Calculated properties

r2SCAN predicts that an ordered alloy with In on 1 of 16 W sites in W (Im-3m) (neutral W15In cell of symmetry Pm-3m, in tension along [100], other stresses relaxed) (remark: not checked against measurements; earlier instabilities weren't tested) has an ideal strength in tension (first peak of the true stress vs. strain curve) of 24.5 GPa, an engineering tensile strain at peak stress of 18.1 % and a change in ideal tensile strength relative to the pure host of -24.3 %.
binary-encounter-Bethe (BEB) theory on G0W0 levels//ωB97X-D3(BJ) gives gaseous O2CH (name: the neutral radical of the formato ligand) (remark: not checked against measurements) an electron energy at the ionization cross section maximum of 97 eV.
RPBE//rev-vdW-DF2 gives the reaction Ru(CH3)Cl(CO)3* → RuCl(CO)3* + CH3* on Al/Ru-terminated RuAl(110) an intrinsic activation energy of the surface step, from the adsorbed reactant of 0.99 eV.
HSE06 on r2SCAN geometries predicts that a Zn atom (bonded to 4 O; 3.10 Å from the defect) at an O vacancy with one H 2.3 Å away (charge -1; as H on metal; the missing O was bonded to 2 Ga and 1 Zn; the metals nearest to the vacant site are Ga at 1.6 Å, Ga at 1.8 Å, Zn at 2.5 Å, Zn at 2.9 Å and Zn at 3.3 Å) in amorphous Ga-Zn-O with Ga:Zn = 1:5 (remark: such values missed their lab check; a learned potential made the glass; metals trap two of the electrons, and in HSE06 such forms are almost never as stable as charge +1) has a zinc-67 quadrupolar coupling C_Q of -8.0 MHz.
PBEsol gives diffusion of the interstitial H along the (114)[1-10] symmetric tilt grain boundary in C11b MoSi2 (remark: not checked against measurements) a [1$\bar{1}$0] migration barrier of 0.85 eV, a [22$\bar{1}$] migration barrier of 1.23 eV, a migration barrier along the easiest direction, referenced to bulk of 0.43 eV and a migration barrier in the easiest direction minus the bulk's, plus the segregation energy of -0.43 eV.
harmonic transition-state theory on rev-vdW-DF2 predicts that the reaction HN(CH$_3$)$_2$* → N(CH$_3$)$_2$* + H* on Al-terminated D023-ZrAl$_3$(110) (remark: this method missed its lab check on barriers) has a log10 of the forward rate constant in s⁻¹ at 200 °C of 4.8, a log10 of the forward rate constant in s⁻¹ at 300 °C of 6.3, a log10 of the forward rate constant in s⁻¹ at 400 °C of 7.4, a lg(k$_{rev}$/s⁻¹) at 300 °C, site-normalised, unit coverages of -0.2 and a log10 of the probability of reaction per surface impingement from the gas at 300 °C of -0.4.
RPBE//rev-vdW-DF2 gives the reaction Si2H6* → 2 SiH3* on Si-terminated C54-TiSi2(111) precovered with 15.4 F per nm² (1.36 nm² cell) (remark: the surface itself rearranges; the layer rearranges into a lower form than its reference; it may split as it lands; the layer has a lower arrangement that the search missed; counts from the reactant's rearranged layer; the top may be too high, as its layer is in a higher form than the reactant's; may include a further rebuilding of the surface; only an estimate, as no saddle converged; the reactant is unbound in this method, so this means little) an intrinsic activation energy of the surface step, from the adsorbed reactant of 3.29 eV.
LAK on r2SCAN geometries predicts that an O atom (bonded to 3 In; 2.05 Å from the defect) at an O vacancy holding two H (charge +2; as one H on metal and a hydroxyl; the missing O was bonded to 2 In and 2 Ga; nearest metals Ga at 1.8 Å, In at 2.4 Å, Ga at 2.4 Å, In at 2.4 Å and Ga at 3.4 Å) in amorphous In-Ga oxide (In:Ga = 3:1) (remark: such values missed their lab check; a learned potential made the glass) has a C_Q (e²qQ/h) of ¹⁷O of 2.65 MHz.
ωB97M-V/SMD//B3LYP-D4 gives the fifth transition state in the aqueous cleavage of the Si-O bond of SiF3-OSi(OH)3 (a cluster model of SiO2) by H3PO4 (4 further explicit waters, etchant at 1 mol/L, associative path; at this point: Si-O breaks) (remark: the vibrations don't confirm a saddle) a Si–O(leaving group) Wiberg bond index of 0.07, an IAO-derived charge of the silicon center of 2.01 e and an IAO charge on the leaving O of -0.90 e.
PBEsol ΔSCF on r2SCAN+rVV10 geometries predicts that an F atom (bonded to C; F-C 1.33 Å; one of 3 alike) of intact adsorbed hexafluoroacetylacetone (enol) on pristine β-Ga$_2$O$_3$(010) (coverage 0.73 per nm²) (remark: its lab check passed, but had no case like this; the surface is metastable, as it has a lower form; at best metastable, as a reacted form is lower; a bond of the surface opens) has a F 1s BE (vs. E$_{vac}$ of the adsorbate-free surface, one-point calibration to experiment) of 693.72 eV.
HSE06 on r2SCAN+rVV10 geometries gives layered hexagonal (held flat) Al0.75Sc0.25N with Ca on 2.08% of the cation sites and Si on 2.08% of the cation sites (stress-free, one quasi-random Al34Sc12SiCaN48 cell) (remark: not checked against measurements) a valence-band maximum relative to that of the wurtzite phase, aligned at the anions of 1.14 eV and a ΔCBM vs. wurtzite, anion alignment of -0.42 eV.
harmonic transition-state theory on RPBE//rev-vdW-DF2 gives CH$_3$OH* → CH$_3$* + OH* on the Rh(211) surface with 1.7 (Cp) nm⁻² preadsorbed (1.78 nm² cell) (remark: the layer rearranges into a higher form than its reference, and a lower one may exist; the search may have missed a lower arrangement of the layer) a log10 of the forward rate constant in s⁻¹ at 200 °C of -6.9, a log10 of the forward rate constant in s⁻¹ at 300 °C of -3.4, a log10 of the forward rate constant in s⁻¹ at 400 °C of -0.9, a lg(k$_{rev}$/s⁻¹) at 300 °C, site-normalised, unit coverages of -12.4 and a log10 of the probability of reaction per impinging gas molecule at 300 °C, provided the layer does not block it of -20.5.
r2SCAN+rVV10 gives antipolar o-HfO$_2$ (Pbca) with Sn substituted at 6.25% of the cation sites (clamped to the polar phase's (001) plane at -2% biaxial strain, in its own lowest orientation, one quasi-random Hf30Sn2O64 cell) a Bader charge of Sn (average) of 2.60 e, a Bader charge of Hf (average) of 2.73 e and a Bader charge of O (average) of -1.36 e.
DD-PBE0 on HSE06 geometries gives Ti on Hf's site next to a vacancy of Si in HfSiO4 (I41/amd) (charge -3, spin 1/2, about Cs symmetry, nucleus: Ti with 6 O at 1.75 to 2.39 Å, part of the defect, 3.73 Å from the atom with the most spin) (remark: not checked against measurements) a ⁴⁷Ti QCC of -22.7 MHz.
HSE06 gives the complex formed by Ga at the Al position and Zn at the Al position in w-AlN (charge +1, spin 1, about Cs symmetry, nucleus: N with 2 Al at 1.90 Å, 1 Ga at 1.98 Å and 1 Zn at 2.11 Å, 3.25 Å from the atom with the most spin) a ¹⁴N isotropic hyperfine coupling constant of 7.95 MHz, a dipolar hyperfine coupling T of ¹⁴N (A∥ = A$_{iso}$ + 2T) of 13.1 MHz, a ¹⁴N quadrupole coupling constant e²qQ/h of 4.81 MHz, a η of 0.29, a net unpaired spin inside the atomic Voronoi polyhedron of 0.560 electrons and a s-orbital spin population in the atom's PAW sphere of 0.013 electrons.
r2SCAN gives one additional He atom incorporated in an amorphous Ta$_{36}$Si$_{14}$N$_{50}$ matrix (mean over cells, at the most stable site) (remark: a most stable site has a host atom moved to another place, and a lower one may have been missed; a learned potential made the glass) a shortest He–host distance of 2.36 Å and a nearest-neighbour count of He of 9.
r2SCAN predicts that Al_Si at the coincidence interface of tetragonal MoSi$_2$(110) with elemental Ti(0001) (one solute atom per 0.71 nm², matched at 4:9 surface cells, rotated by 0.1°, Ti strained by 2.8% and 2.5%) (remark: not checked against measurements; an idealized interface, with no sites tried inside the Ti; a lower structure may exist; the conductor would break within itself first) has an E$_{FS}$^seg, bulk MoSi$_2$ substitutional site to MoSi$_2$ fracture surface (negative if bound) of -0.24 eV.
RPBE//rev-vdW-DF2 gives the reaction Mo(CH2CHCH2)Cp(CO)2* → Mo(CH2CHCH2)Cp(CO)* + CO* on Mo(110) precovered with 9.1 CO per nm² (1.75 nm² cell) a change in transition-state energy from the clean surface, with both energies relative to the gas of 4.93 eV.
HSE06 predicts that In_Hf defect near the interface between amorphous HfO$_2$ and the amorphous InGa$_3$Zn$_2$O$_8$ beneath it (1.4 Å into the amorphous HfO2 from interface 2, at a site bonded to 6 O) (remark: one site in one model; a metastable level; the glass itself may hold the carrier; this method missed its lab check; includes rebonding) has a vertical CTL (0 → -1) referenced to the VBM of a-InGa$_3$Zn$_2$O$_8$ of 2.62 eV, an E(q = -1, geometry of q = 0) − E(q = -1, relaxed geometry) of 1.65 eV and a mass-weighted distortion ΔQ (0/-1) of 5.3 amu^½ Å.
ωB97M-V//ωB97X-D3(BJ) predicts that the gas-phase reaction Si(CH3)3(N(CH3)2) + SiH3NHSiH3 → Si(CH3)3(N(SiH3)2) + HN(CH3)2 (second reactant: a molecular model of an imide bridge; surface modeled: silicon nitride) (remark: not checked against measurements) has a Gibbs free energy of reaction at 100 °C and 1 bar of -13.7 kJ/mol, a Gibbs free energy of reaction at 200 °C and 1 bar of -12.8 kJ/mol, a Gibbs free energy of reaction at 300 °C and 1 bar of -11.9 kJ/mol and a Gibbs free energy of reaction at 400 °C and 1 bar of -11.1 kJ/mol.
harmonic transition-state theory on RPBE//rev-vdW-DF2 predicts that the reaction Pt(CH$_2$CHCH$_2$)$_2$* + O* → Pt(CH$_2$CHCH$_2$)(CH$_2$CHCH)* + OH* on the Pt(111) surface has a lg(k$_f$/s⁻¹) at 200 °C, site-normalised, unit coverages of 2.0, a lg(k$_f$/s⁻¹) at 300 °C, site-normalised, unit coverages of 4.1, a lg(k$_f$/s⁻¹) at 400 °C, site-normalised, unit coverages of 5.6 and a lg(k$_{rev}$/s⁻¹) at 300 °C, site-normalised, unit coverages of 3.4.
HSE06 on r2SCAN geometries predicts that an O atom (neighbours Ga at 1.80 Å (which has 4 O), Ga at 1.83 Å (4 O); 2.56 Å from the defect) at interstitial H (charge -1; as H on metal; nearest metals Ga at 1.7 Å, Zn at 1.9 Å, Ga at 2.5 Å, Ga at 2.6 Å and Ga at 3.2 Å) in amorphous mixed oxide of indium, gallium and zinc in the atomic proportions 1:4:1 (remark: such values missed their lab check; a learned potential made the glass; usually not the lowest form at this charge) has a C_Q (e²qQ/h) of ¹⁷O of -6.52 MHz and a quadrupole asymmetry parameter η of 0.39.
PBEsol predicts that interstitial Co in cubic Y2O3 (Ia-3) (in the lowest form on its migration path) (remark: the supercell may bias an open shell's anisotropy; not checked against measurements) has a lowest eigenvalue of the elastic dipole tensor in charge state +1, with the Fermi level at the VBM (positive for lattice expansion) of 2.0 eV, an intermediate principal value of the elastic dipole tensor (positive = expansive) for charge state +1, Fermi level at the VBM of 2.0 eV and an elastic dipole tensor, max. principal value (q = +1, E$_F$ at VBM, > 0 for expansion) of 7.1 eV.
DD-RSH-CAM predicts that a Ta interstitial in bixbyite La$_2$O$_3$ has a nearest-neighbour Ta–O distance, charge state +5 of 1.98 Å, a nearest-neighbour Ta–O distance, charge state +4 of 1.98 Å, a nearest-neighbour Ta–O distance, charge state +3 of 2.13 Å, a nearest-neighbour Ta–O distance, charge state +2 of 2.24 Å, a nearest-neighbour Ta–O distance, charge state +1 of 2.25 Å and a nearest-neighbour Ta–O distance, charge state 0 of 2.32 Å.